DFT results

Task: estimate the r2SCAN ΔSCF on r2SCAN+rVV10 geometries result for a surface Al atom (bonded to 3 O, and to N of the adsorbate; 0.5 Å above the adsorbate-free surface's top heavy atom) beside the adsorbed product of the step SiMe3(NMe2) → SiMe3* + NMe2* on bare α-Al2O3(0001) (coverage 0.73 per nm²) (remark: its lab check passed, but had no case like this; the product may have lower forms).
Answer: ΔBE(Al 2p3/2) vs. the substrate peak -1.59 eV, initial-state contribution to the Al 2p3/2 core-level shift relative to the substrate peak -1.85 eV and final-state relaxation term in BE(Al 2p3/2) − BE(substrate Al 2p3/2) 0.26 eV

Q: What does r2SCAN+rVV10 give for a C atom (bonded to 3 H and Si; C-Si 1.85 Å) of intact adsorbed SiMe3(NMe2) on dried amorphous SiO2, with strained, exposed Si and 1.4 free OH per nm² (coverage 0.69 per nm²) (remark: one small patch, and a learned potential made the glass; the surface is metastable, as it has a lower form)?
A: The carbon–hydrogen bond length is 1.09 Å and the vertical distance above the highest heavy atom of the adsorbate-free surface is 0.5 Å.